DFT results

[HSE06] tetragonal CF6Rb2 (P-4, #81): calculated E_g (direct) = 6.93 eV
[HSE06] AlOBr (Pmmn): calculated E_g (direct) = 5.85 eV
[HSE06] tetragonal Al3CuP2Se2 (P-4m2, #115): calculated E_g (direct) = 1.89 eV
[HSE06] orthorhombic mercuric chloride (Pnma, #62): calculated E_g (direct) = 4.13 eV; vs lab value: band gap 4.4 eV
[HSE06] triclinic AlI4TeTl3 (P1, #1): calculated E_g (direct) = 2.48 eV
[HSE06] orthorhombic dicalcium germanide (Pnma, #62): calculated E_g (direct) = 0.74 eV
[r²SCAN] monoclinic Ge3In4O14Ti (P21, #4): calculated E_g (direct) = 2.22 eV
[HSE06] ThTeO4 (P21/c): calculated E_g (direct) = 4.98 eV
[HSE06] trigonal BiCuTe2 (P-3m1, #164): calculated E_g (direct) = 0.98 eV
[HSE06+D3] monoclinic Al3AsTe3 (Cm, #8): calculated E_g (direct) = 1.24 eV, crystallographic density D_x = 4.67 g/cm³, formation energy with respect to competing phases = 13 meV/atom
[r²SCAN] tetragonal BaF5KMg (P4/nmm, #129): calculated E_g (direct) = 7.04 eV
[HSE06] spinel CdEr2S4 (remark: 4f levels left out): calculated E_g (direct) = 2.01 eV; vs lab value: band gap 1.8 eV (spinel)
[HSE06+D3] orthorhombic CsLiO (Pnma, #62): calculated E_g (direct) = 4.05 eV, crystallographic density D_x = 4.79 g/cm³, formation energy with respect to competing phases = 55 meV/atom
[HSE06] BiCd2GaO6 (R3): calculated E_g (direct) = 1.21 eV
[HSE06] trigonal CuSe2Y (P3m1, #156): calculated E_g (direct) = 2.50 eV
[HSE06] scheelite-type PbWO4 (I41/a): calculated E_g (direct) = 4.44 eV; vs lab value: band gap 3.9 eV (scheelite)
[HSE06] tetragonal LuO8P2Sc (I-4m2, #119): calculated E_g (direct) = 6.66 eV
[HSE06+D3] MgGa2S4 (P-3m1): calculated E_g (direct) = 2.42 eV, crystallographic density D_x = 3.46 g/cm³, formation energy with respect to competing phases = 6 meV/atom
[HSE06] BaGeCl4 (P21): calculated E_g (direct) = 4.72 eV
[HSE06] Ba2P2Se6 (P21/c): calculated E_g (direct) = 3.23 eV
[r²SCAN] monoclinic F2O4TaV (P21, #4): calculated E_g (direct) = 1.63 eV
[PBEsol] rhombohedral As2BaO11Ta2 (R-3c, #167): calculated E_g (direct) = 3.33 eV
[r²SCAN] orthorhombic AlMnSi (Fdd2, #43): calculated E_g (direct) = 0.96 eV
[r²SCAN] rock-salt calcium selenide (Fm-3m, #225): calculated E_g (direct) = 3.46 eV; vs lab value: smallest direct gap 4.9 eV (NaCl type, single crystal, 2 K, direct gap at X point)
[HSE06] monoclinic BaI2OSn (C2/m, #12): calculated E_g (direct) = 2.93 eV
[r²SCAN] cubic F5Tl3Zn (P-43m, #215): calculated E_g (direct) = 3.55 eV
[HSE06] perovskite SrHfS3 (Pnma): calculated E_g (direct) = 2.31 eV
[HSE06] Li2WO4 (Fd-3m): calculated E_g (direct) = 6.39 eV
[r²SCAN] monoclinic KNaO (Cm, #8): calculated E_g (direct) = 2.46 eV
[r²SCAN] rhombohedral sodium metathioborate (R-3c, #167): calculated E_g (direct) = 2.84 eV
[HSE06] tetragonal P2S6Zr (P42/m, #84): calculated E_g (direct) = 2.77 eV
[r²SCAN] alpha-niobium oxyphosphate: calculated E_g (direct) = 4.03 eV